rMS-RPBEl gives Cr3MnGa2 (P4mm, tetragonal) a near-Fermi-level density of states (DOS, window half-width ≈ 0.4 eV) of 0.738 states/eV per atom.
HSEsol gives Zn substituting for Al (site 1 of 2) in MnGaAl (Amm2) (1 in 12) a near-Fermi-level density of states (DOS, window half-width ≈ 0.4 eV) of 0.305 states/eV per atom, a spin polarization P close to the Fermi level of -15.30 %, a net spin magnetic moment per cell of 31.98 μB and a maximum local spin moment of 3.179 μB.